Computed values

An O atom (bonded to 1 In and 4 Zn; 3.18 Å from the defect) at an O vacancy (charge +2; the missing O was bonded to 2 In and 2 Zn; nearest metals In at 2.2 Å, Zn at 2.2 Å, In at 2.3 Å, Zn at 2.8 Å and Zn at 3.4 Å) in In-Zn-O in the amorphous phase (In:Zn at. ratio 1:2) was studied in r2SCAN (remark: such values missed their lab check; a learned potential made the glass), where its ¹⁷O QCC (C_Q) equals -1.76 MHz and its EFG asymmetry parameter η equals 0.66.

Within r2SCAN, an O atom (neighbours Ga at 1.89 Å (which has 4 O), Ga at 1.89 Å (3 O), In at 2.18 Å (5 O); 2.8 Å from the defect) at interstitial H (charge -1; as H on metal; nearest metals Ga at 1.6 Å, Ga at 2.2 Å, Ga at 2.6 Å, In at 2.8 Å and Ga at 3.1 Å) in amorphous In-Ga oxide (In:Ga = 1:2) (remark: such values missed their lab check; a learned potential made the glass; usually not the lowest form at this charge) is found to have a ¹⁷O QCC (C_Q) of 3.53 MHz and an EFG asymmetry parameter η of 0.37.